Within hybrid DFT (HSE06), the Al<sub>Ga</sub> defect in Sr-Mg-Zn-Ga compound SrMgZnGa<sub>2</sub> (I-4m2) (doped with 10% aluminum) is found to have a density of states within about 0.4 eV of the Fermi energy of 0.367 states/eV per atom.
Within r2SCAN+rVV10, the (110) facet of ZrGeO<sub>4</sub> (zirconium germanate) (I4<sub>1</sub>/amd) (4.7 Å thick film) is found to have a computed direct band gap of 3.951 eV.
the Mo-Al compound Mo<sub>3</sub>Al<sub>8</sub> (C2/m) was studied in hybrid DFT (HSE06) (remark: doubtful: it includes the strain energy of another functional's geometry), where its ΔH<sub>f</sub> equals -0.40 eV/atom.
Si substituting for Ge (site 3 of 3) in Sr2Pt3ZnGe4 (C222) (1 in 12) was studied in DFT-PBEsol, where its substitution energy equals -0.25 eV.